DFT results

CuInP$_{2}$S$_{6}$ single layer adopting the CuInP$_{2}$S$_{6}$-type lattice, at +1% biaxial strain, uniform polarization reversal at fixed lattice by DFT (LDA) (remark: not checked against measurements) -> switching barrier 236.43 meV per 10-atom cell